formula & theory & remark & result \\
\hline
Ge$_{13}$As$_{47}$Se$_{40}$ glass & r2SCAN+rVV10 & a learned potential made the glass & density ρ 4.48 g/cm³ \\
amorphous Hf76Zr18Y6 oxide & r2SCAN+rVV10 & a learned potential made the glass & density ρ 8.562 g/cm³; Young's modulus of elasticity 150.740 GPa; average cation coordination 6.403; average bond length 2.121 Å; formation energy per atom -3.723 eV atom⁻¹ \\